a free-standing (-101) slab of monoclinic (P21/c) HfO$_2$ with 7 cation layers (pristine surface) was studied in r2SCAN+rVV10 (remark: the same calculation in HSE06 missed its lab check; the k-mesh can miss a band edge), where its ionisation energy (from the bulk band edge, mean of both faces) equals 7.06 eV.
Within r2SCAN+rVV10, an unsupported (111) nanosheet comprising 3 cationic layers of orthorhombic Pca21-ZrO$_2$ (c-axis polarization, per 46 Å² cell: 1 extra OH⁻ on the positive side, 1 extra H⁺ on the negative side) (remark: the same calculation in HSE06 missed its lab check; sensitive to the arrangement of H; the k-mesh can miss a band edge) is found to have an ionisation energy (from the bulk band edge, polarization's positive face) of 6.91 eV and an ionisation energy (from the bulk band edge, polarization's negative face) of 6.57 eV.
Within HSE06 on r2SCAN+rVV10 geometries, a free-standing (010) slab of monoclinic (P21/c) Hf$_{0.5}$Zr$_{0.5}$O$_2$ with 6 cation layers (ordered in alternate Hf and Zr planes, surface peroxide formed by adding 1 O per face to a 27 Å² cell) (remark: not checked against measurements; the k-mesh can miss a band edge) is found to have an ionisation energy (mean of both faces) of 8.91 eV, an electron affinity (mean of both faces) of 3.71 eV and a calculated band gap (counting any surface states) of 5.21 eV.